At the r2SCAN meta-GGA level, nitrogen at the (11-24)[1-100] symmetric tilt grain boundary in hcp ruthenium (one solute atom per 0.65 nm²) (remark: not checked against measurements; the host has moments that may be an artifact) shows a ΔE_seg,FS from interstitial bulk Ru, minimum-energy site on either fracture surface, negative if bound of -2.74 eV.